Calculated properties

Compound & System & Functional & Remark & Upper-bound log10 k(p→∞) at 200 °C, with k in s⁻¹ & Upper-bound log10 k(p→∞) at 300 °C, with k in s⁻¹ & Upper-bound log10 k(p→∞) at 400 °C, with k in s⁻¹ \\
\hline
gas-phase reaction [Lu(NH2)3]2 → 2 Lu(NH2)3 & - & a collision-limit estimate on PBE0-D3(BJ) & not checked against measurements & -9.7 & -4.5 & -0.8 \\
gas-phase reaction YCl3(C2H4) → YCl3 + C2H4 & - & a collision-limit estimate on CCSD(T)//PBE0-D3(BJ) & not checked against measurements & 7.9 & 9.5 & 10.5 \\
gas-phase reaction MoCl(NH2)4 → Mo(NH2)4 + Cl & - & a collision-limit estimate on ωB97M(2)//PBE0-D3(BJ) & not checked against measurements & -20.2 & -14.0 & -9.6 \\
gas-phase reaction CHF3 → CF3 + H & - & a collision-limit estimate on PBE0-D3(BJ) & not checked against measurements & -30.0 & -21.8 & -16.0 \\
the gas-phase reaction Ru(MeCp)(dmpd) → Ru(MeCp) + dmpd & dmpd: 2,4-dimethylpentadienyl & a collision-limit estimate on CCSD(T)//PBE0-D3(BJ) & not checked against measurements & -38.0 & -27.7 & -20.4 \\
gas-phase reaction Mo(OtBu)5 → Mo(OtBu)4 + OtBu & - & a collision-limit estimate on ωB97M-V//PBE0-D3(BJ) & not checked against measurements; a ground state's spin is unsure & -8.2 & -3.3 & 0.2 \\
the gas-phase reaction [Al(NHMe)3]2 → 2 Al(NHMe)3 & - & a collision-limit estimate on r2SCAN-D4//PBE0-D3(BJ) & not checked against measurements & -4.6 & -0.2 & 2.8 \\
gas-phase reaction [Mg(NHMe)2]2 → 2 Mg(NHMe)2 & - & a collision-limit estimate on CCSD(T)//PBE0-D3(BJ) & not checked against measurements & -9.0 & -4.0 & -0.5 \\
gas-phase reaction TaF5(PH3) → TaF5 + PH3 & - & a collision-limit estimate on r2SCAN-D4//PBE0-D3(BJ) & not checked against measurements & 10.3 & 11.3 & 12.0 \\
gas-phase reaction As(iBu)Cl2 → AsCl2 + iBu & - & a collision-limit estimate on CCSD(T)//PBE0-D3(BJ) & not checked against measurements & -9.0 & -3.9 & -0.3 \\
gas-phase reaction Ni(C2H4)(CO)3 → Ni(CO)3 + C2H4 & - & a collision-limit estimate on ωB97M-V//PBE0-D3(BJ) & not checked against measurements & 10.8 & 11.9 & 12.8 \\
gas-phase reaction P(SiH3)3 → P(SiH3)2 + SiH3 & - & a collision-limit estimate on ωB97M(2)//PBE0-D3(BJ) & not checked against measurements & -15.9 & -9.8 & -5.6 \\